When the neutral V$_\text{F}$ defect in CaRhAsF (P4/nmm, #129) (32-atom simulation cell) is calculated with r²SCAN+SOC, the near-Fermi-level density of states (DOS, window half-width ≈ 0.4 eV) is 0.445 states/eV per atom.

We ran r2SCAN on the neutral O$_\text{i}$ defect in HfTa$_{3}$C$_{4}$ (Cmmm, #65) (32-atom simulation cell) and found that its near-Fermi-level density of states (DOS, window half-width ≈ 0.4 eV) is 0.259 states/eV per atom.